First-principles data

r2SCAN predicts that the Cu host with Co solute has a slope of the stacking-fault energy of 5.640 mJ/m² per at.%, a stacking-fault energy of the pure metal of 51.074 mJ/m² and a volume added per dissolved atom of 0.419 Å³. r2SCAN predicts that the Ag host with La solute has a slope of the stacking-fault energy of -1.816 mJ/m² per at.%, a stacking-fault energy of the pure metal of 18.212 mJ/m² and a volume added per dissolved atom of 19.219 Å³.